Calculated properties

Within r2SCAN, Ta3BC2 (Pmmn) is found to have a ΔH_f of -0.74 eV/atom. ZnScO2 (P3m1) was studied in PET-MAD, harmonic, on a structure that the potential relaxed and DFT didn't, where its lowest Γ-point optical phonon frequency from a machine-learned potential (negative if imaginary) equals -34 cm-1, its highest zone-centre mode wavenumber from an ML force field neglecting LO/TO splitting equals 690 cm-1, its minimum phonon frequency over cell-doubling q-points with a machine-learned interatomic potential (negative values denote imaginary frequencies) equals -34 cm-1, its largest imaginary phonon frequency from a machine-learning potential (given as negative, 0 if none) equals -34 cm-1 and its maximum phonon frequency (machine-learning potential) equals 690 cm-1.